formula, space group, theory, formation enthalpy [eV/atom]
rhombohedral Fe9Th2Gd, "R3m, no. 160", DFT-PBEsol, -0.04